{"formula": "KRhGeS4", "sg": "Imma", "xc": "HSE06", "remark": "doubtful: it includes the strain energy of another functional's geometry", "E_form [eV per atom]": -0.50}
{"formula": "cubic AuCu", "sg": "#221", "case": "-2.4% biaxial strain in the (001) plane", "xc": "HSE06", "calculated energy gap [eV]": 0.00}